First-principles data

r²SCAN+rVV10 gives rhombohedral K4La3PaS8 in R-3m a net magnetic moment μ of 0.0 μB/atom.